First-principles data

r2SCAN run on Ti4As2O11 (C2/c) finished: incompressibility = 102 GPa
r2SCAN run on W31Ti (Fm-3m, cubic) finished: incompressibility = 316 GPa
HSE06 run on AlIn3O6 (Ia-3, cubic) finished: formation energy = -1.94 eV per atom
r2SCAN run on Pd4GeSi (Pnma) finished: incompressibility = 173 GPa
r2SCAN run on wurtzite InSb (P6_3mc, hexagonal) finished: calculated density = 5.58 g/cm³, signed distance to the hull of all other phases (positive above) = 10 meV/atom, E_coh = 2.71 eV per atom [experimental value: InSb (F-43m): density 5.78 g/cm³ (300 K); InSb (zincblende, F-43m): cohesive energy 2.8 eV per atom]
RPBE run on Zr3GeN (Cmcm, orthorhombic), (130) surface finished: H adsorption energy (RPBE) = -1.287 eV
r2SCAN run on AlFeSi2 (Cmcm, orthorhombic) finished: cell volume per atom = 12.8 Å3/atom
r2SCAN run on tetragonal GaAgS2, neutral missing Ag atom finished: net magnetic moment of the vacancy supercell relative to the pristine supercell = 0.00 μB
r2SCAN+rVV10 run on Ni3B (Pnma, orthorhombic), (111) surface, NM calculation finished: specific surface energy = 2.94 J/m²
r2SCAN run on AuRe2Ti3 (P4/mmm, tetragonal) finished: net spin moment = 0.00 μB/atom
r2SCAN run on Ni4Sc3Y (R-3m, rhombohedral) finished: calculated density = 5.75 g/cm³, signed distance to the hull of all other phases (positive above) = 33 meV/atom, E_coh = 4.76 eV per atom, DOS(EF) = 0.64 per eV per atom
r2SCAN run on Cr2Ta2C3 (R-3m, rhombohedral) finished: cell volume per atom = 11.2 Å3/atom
G0W0@r2SCAN (with r2SCAN's spin-orbit coupling added) run on IrS2 (Pnma, orthorhombic) finished: calculated minimum direct band gap (G0W0+SOC) = 1.09 eV, smallest vertical gap minus band gap by single-shot GW including spin-orbit effects = 0.10 eV
self-consistent phonons (a learned potential corrected by r2SCAN, on DFT's structure as the potential relaxed it when warm) run on wurtsalt ZrZnN2, temperature: 300 finished: static frequency of the softest supercell mode at room temperature from SCPH with an r2SCAN-corrected MLIP = 57 cm-1, lowest cell-doubling ω_static (SCPH, 300 K, r2SCAN-corrected MLP) = 57 cm-1, static SCPH frequency of the lowest zone-center optical mode at room temperature using an r2SCAN-corrected MLIP = 97 cm-1, SCPH static frequency of the lowest Γ-point optical mode (if polar) at room temperature with an r2SCAN-corrected MLIP = 97 cm-1, SCPH anharmonicity parameter σ at room temperature with quantum nuclear motion, using an interatomic potential corrected to the r2SCAN level = 0.23, V(300 K) from SCPH with an ML potential corrected to r²SCAN = 12.40 Å3/atom
r2SCAN+rVV10 run on Cd3SeS2 (Fdd2, orthorhombic) finished: calculated density = 5.09 g/cm³, signed distance to the hull of all other phases (positive above) = 5 meV/atom, E_coh = 2.90 eV per atom
HSE06 run on kesterite ZnAg2GeS4 finished: calculated lowest direct bandgap = 2.19 eV, calculated fundamental gap including spin–orbit effects = 2.18 eV [experimental value: ZnAg2GeS4 (phase not stated): band gap 2.5 eV (powder); ZnAg2GeS4 (tetragonal, I-42m): band gap 2.5 eV]